Within HSE06, W substituting for Mo in MgMoIr2 in P4/mmm (1 in 8) is found to have a DOS within ~0.4 eV of EF of 0.412 states/eV per atom.
Within optB88-vdW, H_O (site 4 of 8) in SiO2 in No. 12 (1 of 24 replaced) (remark: doubtful: it includes the strain energy of another functional's geometry) is found to have a ΔE_sub of 6.36 eV.
Within HSE06, V_Ge (q = 0) (site 6 of 6) in SnSi6CGe6 in No. 1 (pure-element reservoirs, 28-atom supercell) (remark: doubtful: it includes the strain energy of another functional's geometry) is found to have a defect formation energy of 1.82 eV.
Within HSE06, a neutral Al-on-Ga antisite (site 1 of 3) in Ga3AlN4 in Fmm2 (32-atom cell) is found to have a calculated largest energy gap near the Fermi level of 3.703 eV and a calculated E_gap (HOMO-LUMO) of 3.703 eV. Experimentally, Al0.25Ga0.75N (alloy) has an optical gap of 4.2 eV (film, nanostructure, 10 K, approximate absorption edge, waveguide layer in GaN quantum dot heterostructure, photoluminescence excitation).